crystal  symmetry  system  functional  remark  calculated band gap [eV]
Ga₅P₂As₂Sb  Imm2  on the lattice of Al5P2As2Sb  B3LYP  -  1.46
TaWCu₂  Pm  -  HSE06  -  0.00
Sc2BaSnO6  R3  -  HSE06  -  4.66
Sc₂AlGaN₄  R3m  -  vdW-DF3-opt1  -  0.72
Li₃BrICl  Cc  -1.5% biaxial strain in the (100) plane  r²SCANh  -  5.65
Be₂ScWS₃O₃  P1  -  HSE06  doubtful: a missing or small moment may come from starting with too little spin, or none  0.00
K₂GeMoN₄  I4̄  -  HSE06  -  3.26
ScInN2  R-3m  +0.8% biaxial strain in the (0001) plane  LDA  -  1.80
Al5P4Sb  R3m  -  HSE06  -  0.58
Ti2S3Te  P3m1  -  HSE12s  -  0.00
Ba₂ZrTaO₆  P4/mmm  -  HSE06  -  0.00
In₃Ga₂AlP₆  P4̄m2  on the lattice of In3Ga2AlAs6  HISS  -  1.68